Calculated properties

Q: What does r²SCAN give for SrGa3Al (space group I4mm)?
A: The imaginary part of the interband dielectric function at 0.5 eV is 41, the imaginary part of the interband dielectric function at 0.75 eV is 33, the imaginary part of the interband dielectric function at 1 eV is 21, the imaginary part of the interband dielectric function at 1.25 eV is 17, the imaginary part of the interband dielectric function at 1.5 eV is 23 and the imaginary part of the interband dielectric function at 2 eV is 26.

Task: estimate the r²SCAN result for cubic MoCrFe₄ (space group F-43m).
Answer: imaginary part of the interband dielectric function at 0.5 eV 59, imaginary part of the interband dielectric function at 0.75 eV 40, imaginary part of the interband dielectric function at 1 eV 46, imaginary part of the interband dielectric function at 1.25 eV 45, imaginary part of the interband dielectric function at 1.5 eV 46 and imaginary part of the interband dielectric function at 2 eV 39

Task: estimate the r²SCAN result for tetragonal Ta₂WRh (space group P4/mmm).
Answer: imaginary part of the interband dielectric function at 3 eV 19 and imaginary part of the interband dielectric function at 5 eV 18

Task: estimate the r²SCAN+rVV10 result for tetragonal BaAg₄Sb₃ (space group P4/mmm).
Answer: imaginary part of the interband dielectric function at 3 eV 15 and imaginary part of the interband dielectric function at 5 eV 6.2

Task: estimate the r²SCAN result for tetragonal SrPdPtGa₂ (space group P4/nmm).
Answer: imaginary part of the interband dielectric function at 0.5 eV 114, imaginary part of the interband dielectric function at 0.75 eV 58, imaginary part of the interband dielectric function at 1 eV 32, imaginary part of the interband dielectric function at 1.25 eV 24, imaginary part of the interband dielectric function at 1.5 eV 19 and imaginary part of the interband dielectric function at 2 eV 9.8

Task: estimate the r²SCAN result for rhombohedral La₂Y (space group R-3m).
Answer: imaginary part of the interband dielectric function at 3 eV 8.3 and imaginary part of the interband dielectric function at 5 eV 3.1

Task: estimate the r²SCAN+rVV10 result for hexagonal K₂Mo₃As₃ (space group P-6m2).
Answer: imaginary part of the interband dielectric function at 3 eV 9.2 and imaginary part of the interband dielectric function at 5 eV 9.3

Task: estimate the r²SCAN+rVV10 result for orthorhombic Ca₂Au₂Bi (space group Cmmm).
Answer: imaginary part of the interband dielectric function at 0.5 eV 7.8, imaginary part of the interband dielectric function at 0.75 eV 9.6, imaginary part of the interband dielectric function at 1 eV 14, imaginary part of the interband dielectric function at 1.25 eV 14, imaginary part of the interband dielectric function at 1.5 eV 14 and imaginary part of the interband dielectric function at 2 eV 10

Task: estimate the r²SCAN result for orthorhombic CaRu₂C₂ (space group Fddd).
Answer: imaginary part of the interband dielectric function at 0.5 eV 22, imaginary part of the interband dielectric function at 0.75 eV 31, imaginary part of the interband dielectric function at 1 eV 12, imaginary part of the interband dielectric function at 1.25 eV 15, imaginary part of the interband dielectric function at 1.5 eV 16 and imaginary part of the interband dielectric function at 2 eV 20

Q: What does r²SCAN give for tetragonal SrCu₈As₄ (space group I4/m)?
A: The imaginary part of the interband dielectric function at 3 eV is 13 and the imaginary part of the interband dielectric function at 5 eV is 6.9.

Task: estimate the r²SCAN result for orthorhombic Au₃ZnAl (space group Cmcm).
Answer: imaginary part of the interband dielectric function at 0.5 eV 51, imaginary part of the interband dielectric function at 0.75 eV 61, imaginary part of the interband dielectric function at 1 eV 30, imaginary part of the interband dielectric function at 1.25 eV 21, imaginary part of the interband dielectric function at 1.5 eV 22 and imaginary part of the interband dielectric function at 2 eV 14

Task: estimate the r²SCAN result for orthorhombic Ir₃Ga₂B (space group Pmm2).
Answer: imaginary part of the interband dielectric function at 0.5 eV 35, imaginary part of the interband dielectric function at 0.75 eV 24, imaginary part of the interband dielectric function at 1 eV 25, imaginary part of the interband dielectric function at 1.25 eV 18, imaginary part of the interband dielectric function at 1.5 eV 16 and imaginary part of the interband dielectric function at 2 eV 15

Task: estimate the r²SCAN result for tetragonal LaCeHgO₂ (space group I4mm).
Answer: imaginary part of the interband dielectric function at 0.5 eV 31, imaginary part of the interband dielectric function at 0.75 eV 23, imaginary part of the interband dielectric function at 1 eV 13, imaginary part of the interband dielectric function at 1.25 eV 7.0, imaginary part of the interband dielectric function at 1.5 eV 4.1 and imaginary part of the interband dielectric function at 2 eV 3.9

Task: estimate the r²SCAN result for orthorhombic Y₂Al₃ (space group Cmce).
Answer: imaginary part of the interband dielectric function at 3 eV 14 and imaginary part of the interband dielectric function at 5 eV 7.7

Task: estimate the r²SCAN result for hexagonal Ti₆RhP₂ (space group P-62m).
Answer: imaginary part of the interband dielectric function at 0.5 eV 76, imaginary part of the interband dielectric function at 0.75 eV 43, imaginary part of the interband dielectric function at 1 eV 35, imaginary part of the interband dielectric function at 1.25 eV 38, imaginary part of the interband dielectric function at 1.5 eV 38 and imaginary part of the interband dielectric function at 2 eV 25

Task: estimate the r²SCAN result for orthorhombic Sr₄Cu₃Zn (space group Pmm2).
Answer: imaginary part of the interband dielectric function at 3 eV 4.1 and imaginary part of the interband dielectric function at 5 eV 2.1

Task: estimate the r²SCAN result for orthorhombic HfZrNi (space group Fddd).
Answer: imaginary part of the interband dielectric function at 3 eV 12 and imaginary part of the interband dielectric function at 5 eV 7.1

Q: What does r²SCAN give for orthorhombic LaNi₆Ga₆ (space group Immm)?
A: The imaginary part of the interband dielectric function at 0.5 eV is 71, the imaginary part of the interband dielectric function at 0.75 eV is 48, the imaginary part of the interband dielectric function at 1 eV is 46, the imaginary part of the interband dielectric function at 1.25 eV is 31, the imaginary part of the interband dielectric function at 1.5 eV is 25 and the imaginary part of the interband dielectric function at 2 eV is 15.

Task: estimate the r²SCAN result for tetragonal Ta₂VRu (space group P4/mmm).
Answer: imaginary part of the interband dielectric function at 3 eV 22 and imaginary part of the interband dielectric function at 5 eV 14

Task: estimate the r²SCAN result for orthorhombic Sc₂ZnIn₂ (space group Amm2).
Answer: imaginary part of the interband dielectric function at 0.5 eV 30, imaginary part of the interband dielectric function at 0.75 eV 31, imaginary part of the interband dielectric function at 1 eV 27, imaginary part of the interband dielectric function at 1.25 eV 24, imaginary part of the interband dielectric function at 1.5 eV 19 and imaginary part of the interband dielectric function at 2 eV 17

Q: What does r²SCAN give for hexagonal Mg₆AuAl₂ (space group P-62m)?
A: The imaginary part of the interband dielectric function at 3 eV is 7.2 and the imaginary part of the interband dielectric function at 5 eV is 1.5.

Q: What does r²SCAN give for tetragonal Pd₉ZnAl₂ (space group P4/mmm)?
A: The imaginary part of the interband dielectric function at 0.5 eV is 53, the imaginary part of the interband dielectric function at 0.75 eV is 37, the imaginary part of the interband dielectric function at 1 eV is 29, the imaginary part of the interband dielectric function at 1.25 eV is 21, the imaginary part of the interband dielectric function at 1.5 eV is 21 and the imaginary part of the interband dielectric function at 2 eV is 30.

Task: estimate the r²SCAN result for tetragonal Ni₉InGe₂ (space group P4/mmm).
Answer: imaginary part of the interband dielectric function at 3 eV 9.0 and imaginary part of the interband dielectric function at 5 eV 8.6

Task: estimate the r²SCAN result for tetragonal Ca₂Ir₃CuSn₄ (space group P-4m2).
Answer: imaginary part of the interband dielectric function at 0.5 eV 75, imaginary part of the interband dielectric function at 0.75 eV 63, imaginary part of the interband dielectric function at 1 eV 42, imaginary part of the interband dielectric function at 1.25 eV 29, imaginary part of the interband dielectric function at 1.5 eV 20 and imaginary part of the interband dielectric function at 2 eV 9.2